Simulation summary

silanol-terminated alpha-cristobalite SiO$_2$ (101) surface, 4.9 OH nm⁻², all single silanols, etch step (*O)3SiF + HF(g) + H2O(g) → (*O)2SiF2 + *OH + H2O(g) (HF breaking the Si-O back bond, with H2O as the proton's relay), 1.63 nm² slab cell; ωB97M-V//r2SCAN+rVV10 (remark: r2SCAN+rVV10 missed its lab check on barriers; a lower path may exist); activation energy E$_a$, referenced to the adsorbed state: 1.37 eV; saddle-point energy relative to the separated reactants: 0.18 eV; reverse barrier height referenced to the adsorbed products: 0.55 eV
(2×1)-reconstructed Si(100) carrying one I on every dimer atom, etch step (*Si)2(*SiI)SiI + HI(g) → (*Si)2SiI2 + *SiHI (HI breaking the Si-Si dimer bond), 1.18 nm² slab cell; HSE06-D3(BJ)//r2SCAN+rVV10 (remark: r2SCAN+rVV10 missed its lab check on barriers; a lower path may exist; includes the strain of a crowded layer); activation energy E$_a$, referenced to the adsorbed state: 2.31 eV; saddle-point energy relative to the separated reactants: 2.01 eV; reverse barrier from an intermediate: 0.79 eV; overall barrier (largest rise from any state to a later one): 2.31 eV
H-terminated Si(001)-(2×1) except at the reaction site, reaction H* + Cl* → HCl(g) (recombinative desorption) at neighbouring atoms of two dimers in one row (Si-H and Ge-Cl), in-plane supercell area 2.36 nm²; r2SCAN+rVV10 (remark: this method missed its lab check on barriers; a lower path may exist; the saddle may be that of another motion); E$_a$: 2.67 eV; E$_b$,rev referenced to the adsorbed products: 0.01 eV; overall energy barrier including desorption (largest rise from any state to a later one): 2.68 eV
β-Si3N4(0001) with 6.0 NH2 and 6.0 NH per nm², etch step (*N)2(*NH)SnF + HF(g) → (*N)2SnF2···*NH2 (HF adding across the Sn-N back bond (to *NH); Sn in place of the reacting Si atom), 1.50 nm² cell; HSE06-D3(BJ)//r2SCAN+rVV10 with a CCSD(T) cluster correction (remark: r2SCAN+rVV10 missed its lab check on barriers; the saddle may be that of another motion); forward barrier from the adsorbed state: 0.83 eV; saddle-point energy relative to the separated-reactant asymptote: 0.11 eV; activation energy of the reverse reaction: 1.13 eV
a-Al$_2$O$_3$ with a surface OH coverage of 7.2 per nm², reaction C3H7Cl2OSi* + H* → C3H8Cl2OSi at a full inhibitor layer of trichloro(propyl)silane (bound by Si(nPr)Cl3 + H* → SiC3H7Cl2* + HCl; 2.7 per nm²), in-plane cell area 1.11 nm²; optB88-vdW//r2SCAN+rVV10 (remark: r2SCAN+rVV10 missed its lab check on layers' densities and losses; one patch of a glass that a learned potential made; the slab has a lower form); E$_a$: 0.66 eV; ΔE$_{rxn}$ to the adsorbed products: 0.63 eV; reaction energy to the separated products: 1.83 eV; E$_{des}$ of the gaseous product: 1.19 eV